Calculated properties

Crystal	Symmetry	Case	Functional	Remark	Result
wurtzite aluminum nitride	-	interstitial nitrogen, lowest-energy structure taken separately for each charge	hybrid DFT (HSE06)	not checked against measurements	relaxation volume ΔV_rel of the 0 charge state 10.9 Å3; strain derivative of the formation energy in charge state 0 under tensile biaxial strain in the (001) plane -251 meV/%; minimum ∂E_form/∂ε over orientations, uniaxial tension along [100] with lateral relaxation, charge state 0 -115 meV/%; rate of change of the formation energy with uniaxial-stress tensile strain along [100], q = 0, highest value over orientations -37 meV/%
bcc iron	#229	beryllium substitutional	RPBE	this method missed its lab check	relaxation volume ΔV_rel -1.1 Å3; dE_f/dε for biaxial strain in the (110) plane, tension positive 13 meV/%; strain derivative of the defect formation energy under uniaxial tension along [100] 4 meV/%
hafnium disilicide	#63	interstitial silicon, lowest-energy non-dumbbell interstitial found, in an open site	DFT (r2SCAN)	-	relaxation volume V_rel calculated with a supercell of 108 lattice sites 15.6 Å3; Q_Bader(Si_i) -0.24 e
bcc tantalum	-	copper substitutional	DFT-PBEsol	this method missed its lab check	relaxation volume ΔV_rel -5.3 Å3; dE_f/dε for biaxial strain in the (110) plane, tension positive 65 meV/%; strain derivative of the defect formation energy under uniaxial tension along [100] 18 meV/%
alpha-alumina	#167	calcium interstitial, most stable configuration on the diffusion path	DFT (r2SCAN)	not checked against measurements	relaxation volume ΔV_rel of the +2 charge state, Fermi energy at the valence band edge 23.1 Å3; Ω_rel for q = +2 with EF at the conduction-band minimum 39.0 Å3
ZrSi	Cmcm	interstitial C	DFT (r2SCAN)	-	relaxation volume V_rel calculated with a supercell of 192 lattice sites 7.1 Å3; minimum interatomic distance between the defect atom and Si 2.09 Å; Bader charge of the C defect atom -2.12 e
cobalt aluminide	#221	sulfur interstitial, most stable position, S coordination: 4 Co + 2 Al	DFT (r2SCAN)	run without spin, though r2SCAN would give the crystal moments; rough, from a coarse k-mesh	relaxation volume ΔV_rel 24.0 Å3
HZO	#7	platinum interstitial, atomically ordered alloy, minimum-energy site along the migration pathway	DFT (r2SCAN)	a rival form or path lies close; not checked against measurements	relaxation volume ΔV_rel of the 0 charge state 22.2 Å3
rock-salt TiN	Fm-3m	Li on Ti's site	DFT (r2SCAN)	not checked against measurements	relaxation volume ΔV_rel -2.1 Å3; dE_f/dε for biaxial strain in the (001) plane, tension positive 61 meV/%; strain derivative of the defect formation energy under uniaxial tension along [100] 25 meV/%
baddeleyite-type hafnium oxide	-	hydrogen–tungsten defect pair (H_i–W_Hf), lowest-energy structure taken separately for each charge	DFT (r2SCAN)	not checked against measurements	relaxation volume ΔV_rel of the 0 charge state -2.6 Å3
copper	#225	cadmium substitutional	DFT-PBEsol	this method missed its lab check	relaxation volume ΔV_rel 8.1 Å3; dE_f/dε for biaxial strain in the (111) plane, tension positive -108 meV/%; strain derivative of the defect formation energy under uniaxial tension along [100] -15 meV/%
iridium	#225	manganese substitutional	DFT (r2SCAN)	-	relaxation volume V_rel calculated with a supercell of 216 lattice sites -1.0 Å3; minimum interatomic distance between the defect atom and Ir 2.71 Å; Bader charge of the Mn defect atom 1.01 e; on-site magnetic moment of the Mn point defect, component along the net moment of the supercell 3.41 Bohr magnetons
rutile SnO2	P42/mnm	Ti on Sn's site, in its lowest form at each charge	HSEsol	not checked against measurements	relaxation volume ΔV_rel of the 0 charge state -5.0 Å3; strain derivative of the formation energy in charge state 0 under tensile biaxial strain in the (001) plane 58 meV/%; formation energy change per unit tensile strain under [100] uniaxial stress, defect charge 0 11 meV/%
monoclinic ZrO2	P21/c	Cl on O's site next to a vacancy of Zr, in its lowest form at each charge	hybrid DFT (HSE06)	not checked against measurements	relaxation volume ΔV_rel of the -3 charge state, Fermi energy at the valence band edge 8.3 Å3; Ω_rel for q = -3 with EF at the conduction-band minimum 10.0 Å3; change in formation energy per unit tensile biaxial strain in the (001) plane for charge state -3 with the Fermi level at the valence band maximum -247 meV/%; dE^f/dε under [100] uniaxial tension, charge state -3, EF = EV -135 meV/%
zincite (zinc oxide)	-	vacancy–aluminum defect pair (V_Zn–Al_Zn), lowest-energy structure taken separately for each charge	hybrid DFT (HSE06)	not checked against measurements	relaxation volume ΔV_rel of the -1 charge state, Fermi energy at the valence band edge -2.8 Å3; Ω_rel for q = -1 with EF at the conduction-band minimum -5.4 Å3; change in formation energy per unit tensile biaxial strain in the (001) plane for charge state -1 with the Fermi level at the valence band maximum 10 meV/%; minimum ∂E_form/∂ε over orientations, uniaxial tension along [100] with lateral relaxation, charge state -1, Fermi level at Ev -8 meV/%; formation energy change per unit tensile strain under [100] uniaxial stress, highest value over orientations, q = -1, EF at the valence band maximum 10 meV/%
diamond cubic silicon	#227	oxygen–lithium defect pair (O_i–Li_i), lowest-energy structure taken separately for each charge	hybrid DFT (HSE06)	-	relaxation volume ΔV_rel of the +1 charge state, Fermi energy at the valence band edge 17.5 Å3; Ω_rel for q = +1 with EF at the conduction-band minimum 14.7 Å3; change in formation energy per unit tensile biaxial strain in the (001) plane for charge state +1 with the Fermi level at the valence band maximum -135 meV/%; minimum ∂E_form/∂ε over orientations, uniaxial tension along [110] with lateral relaxation, charge state +1, Fermi level at Ev -114 meV/%; formation energy change per unit tensile strain under [110] uniaxial stress, highest value over orientations, q = +1, EF at the valence band maximum -13 meV/%